gas-phase dissociative ionization e⁻ + HfCl3(OEt) → HfCl3⁺ + OEt + 2 e⁻ by PBE0-D3(BJ)//ωB97X-D3(BJ) (remark: not checked against measurements; a structure keeps a stray imaginary mode) → thermochemical onset at 0 K 12.93 eV
gas-phase dissociative electron attachment e⁻ + TeCl(OEt) → Te(OEt) + Cl⁻ by r2SCAN-D4//ωB97X-D3(BJ) (remark: not checked against measurements) → thermochemical onset at 0 K -0.80 eV
gas-phase dissociative ionization e⁻ + SeCl(NEtMe) → Se(NEtMe) + Cl⁺ + 2 e⁻ by ωB97M-V//ωB97X-D3(BJ) (remark: not checked against measurements) → thermochemical onset at 0 K 15.55 eV
gas-phase dissociative electron attachment e⁻ + MoCpCl(CO) → MoCp(CO) + Cl⁻ by B2GP-PLYP-D3(BJ)//ωB97X-D3(BJ) (remark: not checked against measurements; a ground state's spin is unsure; spin-contaminated) → thermochemical onset at 0 K 0.92 eV
gas-phase ion-pair formation e⁻ + iPr-fmd → (CH3)2CHNCH⁻ + NiPr⁺ (rearranged) + e⁻, parent molecule: the neutral radical of the N,N'-diisopropylformamidinato ligand by CCSD(T)//ωB97X-D3(BJ) (remark: not checked against measurements) → thermochemical onset at 0 K 9.47 eV
the gas-phase dissociative ionization e⁻ + BH3(NHMe2) → BH2(NHMe2) + H⁺ + 2 e⁻ by r2SCAN-D4//ωB97X-D3(BJ) (remark: not checked against measurements) → thermochemical onset at 0 K 17.70 eV
gas-phase DEA pathway of SiH2(NH2) with SiH2⁻ as the ionic fragment and NH2 as the neutral fragment by PBE0-D3(BJ)//ωB97X-D3(BJ) (remark: not checked against measurements) → thermochemical onset at 0 K 2.33 eV
gas-phase dissociative electron attachment e⁻ + MgCl(OMe) → MgCl⁻ + OCH3 by CCSD(T)//ωB97X-D3(BJ) (remark: not checked against measurements) → thermochemical onset at 0 K 2.57 eV
electron-attachment-induced fragmentation of vapor-phase SiBr2I into SiBrI⁻ and neutral Br by CCSD(T)//ωB97X-D3(BJ) (remark: not checked against measurements) → thermochemical onset at 0 K 0.53 eV
gas-phase dissociative ionization e⁻ + ZrCl(OEt) → ZrCl + OEt⁺ (rearranged) + 2 e⁻ by B2GP-PLYP-D3(BJ)//ωB97X-D3(BJ) (remark: not checked against measurements; a ground state's spin is unsure) → thermochemical onset at 0 K 11.69 eV
gas-phase dissociative electron attachment e⁻ + RuMe4 → RuMe3⁻ + CH3 by B2GP-PLYP-D3(BJ)//ωB97X-D3(BJ) (remark: not checked against measurements) → thermochemical onset at 0 K 1.81 eV
gas-phase dissociative ionization e⁻ + Ru(allyl)I(CO)2 → Ru(allyl)I(CO)⁺ + CO + 2 e⁻ by r2SCAN-D4//ωB97X-D3(BJ) (remark: not checked against measurements) → thermochemical onset at 0 K 9.44 eV